Gadox (Gd$_2$O$_2$S) (300 K) was studied in DFT (r2SCAN), where its 50% thermal conductivity accumulation frequency equals 65 cm^-1 and its 90% thermal conductivity accumulation frequency equals 140 cm^-1.